Task: estimate the TM result for the KLiS(1 0 0) surface in P4/nmm (17.1 Å thick film).
Answer: electron affinity 1.6 eV

Task: estimate the HSEsol result for the CaZnP(1 1 0) surface in C2/m (7.4 Å thick film).
Answer: electron affinity 3.7 eV

Task: estimate the r2SCAN meta-GGA result for the K3InBr4(1 0 0) surface in I4/mmm (16.3 Å thick film).
Answer: electron affinity 1.8 eV

Q: What does GGA-PBEsol give for the Mg2HgZnS4(1 0 0) surface in I-42m (5.7 Å thick film)?
A: The electron affinity is 3.9 eV.

Task: estimate the optB88-vdW result for the Pb2CdS2Se(0 1 0) surface in P1 (8.4 Å thick film).
Answer: electron affinity 3.8 eV

Task: estimate the HSE12 result for the La2ZnVO6(11-20) surface in R-3 (5.6 Å thick film) (remark: doubtful: this k-mesh is coarse for a metal).
Answer: electron affinity 1.9 eV

Task: estimate the GGA-PBEsol result for the CaSn2S3(1 1 0) surface in I4/mmm (8.6 Å thick film).
Answer: electron affinity 3.3 eV

Task: estimate the r2SCAN meta-GGA result for the MgPb2S2Se(11-20) surface in P3m1 (6.1 Å thick film).
Answer: electron affinity 3.8 eV

Task: estimate the GGA-PBEsol result for a (11-20) film of Gd2O3 (about 7 Å thick, with Sc for the outermost Gd).
Answer: electron affinity 2.3 eV

Task: estimate the SCAN result for the TlCdSbCl6(11-20) surface in P312 (13.7 Å thick film).
Answer: electron affinity 3.4 eV

Task: estimate the GGA-PBEsol result for the antifluorite Rb2O(1 1 0) surface (4.7 Å thick film).
Answer: electron affinity 1.2 eV

Q: What does DFT-LDA give for the (010) surface of MgCdZn2Se4 in Cm (4.1 Å film)?
A: The electron affinity is 3.7 eV.

Q: What does r2SCAN+rVV10 give for the orthorhombic perovskite ScVO3(0 0 1) surface (5.0 Å thick film)?
A: The electron affinity is 3.6 eV.

Q: What does HISS give for the Cd5STe4(1 0 0) surface in Imm2 (9.0 Å thick film)?
A: The electron affinity is 3.6 eV.

Task: estimate the mBEEF result for the CaP3(1 0 0) surface in C2/m (7.9 Å thick film).
Answer: electron affinity 4.1 eV

Task: estimate the GGA-PBEsol result for the AgCu2PSe4(1 0 0) surface in I-42m (5.7 Å thick film).
Answer: electron affinity 3.8 eV

Q: What does GGA-PBEsol give for the CdSn4Te5(1 1 0) surface in I4 (7.0 Å thick film)?
A: The electron affinity is 3.8 eV.

Q: What does revTPSS give for the Rb2AuCuTe2(1 0 0) surface in C2/m (8.0 Å thick film)?
A: The electron affinity is 1.9 eV.

Task: estimate the mBEEF result for the Ba2AuP(11-20) surface in R-3m (18.5 Å thick film).
Answer: electron affinity 2.6 eV

Task: estimate the MGGAC result for a nanosheet of MgSnAt4 in C2/m (1L).
Answer: electron affinity 3.1 eV

Q: What does r2SCAN meta-GGA give for the Cd5S3SeTe(1 0 0) surface in Imm2 (6.4 Å thick film)?
A: The electron affinity is 4.0 eV.

Task: estimate the rVV10 result for a nanosheet of RhSbS3 in P21/m (1L).
Answer: electron affinity 5.0 eV

Task: estimate the HSE06 hybrid DFT result for the In2MnZr2S6(0 1 0) surface in C2/m (10.9 Å thick film) (remark: not the ground state).
Answer: electron affinity 4.1 eV

Q: What does GGA-PBEsol give for the (010) surface of Sr2CdTeO6 in C2/m (11.5 Å film)?
A: The electron affinity is 4.8 eV.